DFT results

formula  space group  system  theory  result
BF3S2  No. 15  valence-band holes  HSE06 + spin-orbit coupling  thermoelectric power at 300 K and a carrier density of 1e+18 cm⁻³ 678 μV K⁻¹; thermoelectric power at 300 K and a carrier density of 1e+19 cm⁻³ 480 μV K⁻¹; thermoelectric power at 300 K and a carrier density of 1e+20 cm⁻³ 285 μV K⁻¹; thermoelectric power at 300 K and a carrier density of 1e+21 cm⁻³ 103 μV K⁻¹
Bi2ClO4Pr  No. 123  at T = 300 K  r2SCAN  upper cut-off frequency enclosing 50% of the integrated spectral thermal conductivity κ(ω) for 100 nm grains 70 cm^-1; upper cut-off frequency enclosing 90% of the integrated spectral thermal conductivity κ(ω) for 100 nm grains 320 cm^-1
La7Mo7O30  No. 148  -  r²SCAN+U  orientation-averaged linear expansion coefficient α(300 K) 8.2 10⁻⁶/K; mean αL (300–1000 K) 9.1 10⁻⁶/K; fully quasi-harmonic thermal expansion coefficient at 300 K 8.5 10⁻⁶/K; Gruneisen constant at 300 K 1.13; thermal pressure coefficient at 300 K 2.7 MPa/K; zero-point lattice expansion ΔV/V 0.52 % of volume
In2Mg6N  No. 225  -  r2SCAN  critical temperature Tc (Coulomb pseudopotential μ* = 0.10) 0.75 K; critical temperature Tc (Coulomb pseudopotential μ* = 0.16) 0.11 K